Simulation summary

| Formula | Space group | Case | Functional | Result |
|---|---|---|---|---|
| orthorhombic Mg3HfTi2Ag6 | Cmmm | uniaxially strained by -2% along [100] | HSE | density of states within about 0.4 eV of the Fermi level 0.439 states/eV per atom; spin polarisation near the Fermi level 12.68 %; largest spin moment on one atom 1.222 μB |
| rhombohedral Co3BiO8 | R-3m | pressure: 20 GPa | v2-sregTM | density of states within about 0.4 eV of the Fermi level 0.576 states/eV per atom; spin polarisation near the Fermi level -73.21 %; largest spin moment on one atom 0.482 μB |
| Hf5TiRh8In2 | P2/m | -1.2% biaxial strain in the (100) plane | HISS | density of states within about 0.4 eV of the Fermi level 0.458 states/eV per atom |
| cubic Cu6SnO8 | Fm-3m | - | r2SCAN+D3(BJ) | density of states within about 0.4 eV of the Fermi level 0.430 states/eV per atom |
| monoclinic Si5S6 | C2/m | - | HSE | density of states within about 0.4 eV of the Fermi level 0.236 states/eV per atom |
| tetragonal WMnFeGa | P4_222 | pressure: 15 GPa | GGA-PBEsol | density of states within about 0.4 eV of the Fermi level 0.551 states/eV per atom |
| monoclinic TaNb2Ni2Al7 | Cm | uniaxially strained by -1.5% along [010] | optB86b-vdW | density of states within about 0.4 eV of the Fermi level 0.602 states/eV per atom |
| orthorhombic Cr2O | Pbcn | - | GGA-PBEsol | density of states within about 0.4 eV of the Fermi level 1.053 states/eV per atom; shear modulus (Hill average) 122.8 GPa; Young's modulus (Hill average) 321.3 GPa; Poisson's ratio (Hill average) 0.309; longitudinal speed of sound in a polycrystal 7.937 km/s; transverse speed of sound in a polycrystal 4.175 km/s |
| monoclinic La6As3PSe2 | C2/m | - | BEEF-vdW | density of states within about 0.4 eV of the Fermi level 0.392 states/eV per atom |
| monoclinic TaPt3Se8 | C2/m | - | rMS-RPBEl | density of states within about 0.4 eV of the Fermi level 0.271 states/eV per atom |
| orthorhombic Ta5CoRu5Pt | Imm2 | - | HSE | density of states within about 0.4 eV of the Fermi level 0.480 states/eV per atom |
| monoclinic Zr2WTiTe8 | C2/m | biaxial ε∥ = -3%, (100) plane | MGGAC | density of states within about 0.4 eV of the Fermi level 0.492 states/eV per atom |
| rhombohedral MnRuRhGa | R3m | pressure: 12 GPa | GGA-PBEsol | density of states within about 0.4 eV of the Fermi level 0.609 states/eV per atom; largest spin moment on one atom 3.018 μB |
| orthorhombic SrLaZn2Si2 | Pmma | - | WC | density of states within about 0.4 eV of the Fermi level 0.512 states/eV per atom |
| TaCo6Ti5 | Cmmm | - | WC | density of states within about 0.4 eV of the Fermi level 1.181 states/eV per atom; spin polarisation near the Fermi level 9.69 %; largest spin moment on one atom 0.816 μB |
| ZrMn2Pd9 | P4/mmm | - | r²SCAN | density of states within about 0.4 eV of the Fermi level 0.628 states/eV per atom; spin polarisation near the Fermi level -9.32 %; largest spin moment on one atom 4.204 μB |